Computed values

We ran r²SCAN on α-MoGe<sub>2</sub> and found that its density is 8.50 g/cm³, its energy above competing phases is -75 meV/atom, its cohesive energy is 4.61 eV/atom and its states at Fermi level is 0.10 per eV per atom. Experimentally, MoGe2 (β, MoSi2 type, I4/mmm) has a density of 8.91 g/cm³ (X-ray). When 1T-TiS2 in P-3m1 is calculated with r²SCAN+D4, the density is 3.18 g/cm³ and the energy above competing phases is -28 meV/atom. In the lab, it shows a density of 3.22 g/cm³ (hexagonal). When Er<sub>3</sub>Cu<sub>4</sub>Ge<sub>4</sub> in Immm is calculated with r²SCAN, the shear modulus is 77 GPa and the Young's modulus is 187 GPa. When CePd2Si2 in I4/mmm is calculated with r²SCAN, the density is 7.66 g/cm³, the energy above competing phases is -53 meV/atom, the cohesive energy is 5.24 eV/atom and the states at Fermi level is 0.63 per eV per atom. When interstitial Fe in InS in I4/mmm is calculated with r²SCAN, against HSE06's band edges, the defect's deepest level, from the nearer band edge is 0.19 eV. We ran r²SCAN on the (112) ZrNbAl<sub>6</sub> surface in P4/mmm and found that its surface energy is 1.68 J/m². When PdSn3O8 in R-3m is calculated with r²SCAN+U+rVV10, the density is 6.72 g/cm³ and the energy above competing phases is 180 meV/atom. When Y<sub>15</sub>NiGe<sub>16</sub>O<sub>56</sub> in Cm is calculated with r²SCAN (remark: the magnetic order is undecided), the largest atomic moment is 1.90 μB and the magnetisation is 0.04 T. We ran r²SCAN+rVV10 on RbSbF<sub>5</sub> in P1 and found that its formation energy is -2.77 eV per atom. We ran r²SCAN+U (on a learned potential's structures, which DFT didn't relax again where its forces were small, with any size correction from that potential's own relaxations) on Sr<sub>3</sub>TiVO<sub>7</sub> in I4mm and found that its migration barrier for interstitial Cu along the easiest path is 0.079 eV. We ran the study of adsorption in BEEF-vdW (on RPBE's structures) on the (212) surface of Mo2RuB2 in P4/mnc (slab: large) and found that its spread of the adsorption energy of H over BEEF-vdW's ensemble is 0.06 eV. When pyrophyllite dehydroxylate (Al<sub>2</sub>Si<sub>4</sub>O<sub>11</sub>) is calculated with TASK, the calculated band gap is 7.03 eV. We ran r²SCAN+rVV10 on the (112) InGe<sub>2</sub>Sb surface in I-42d and found that its surface energy is 0.68 J/m². When Hg<sub>4</sub>SiSe<sub>6</sub> in Cc is calculated with HSE, the calculated band gap is 0.75 eV. We ran r²SCAN on HfB12 in Fm-3m and found that its formation energy is -0.20 eV per atom. We ran the study of doping limits (r²SCAN, against HSE06's band edges) on MgAl<sub>2</sub>O<sub>4</sub> spinel and found that its p-type doping limit above the valence-band top is 2.44 eV and its n-type doping limit below the conduction-band bottom is 1.14 eV.